Q: What does MACE-MPA-0 (machine-learned potential) give for InGaNAs in #160?
A: The volume per atom is 19.5 Å3/atom.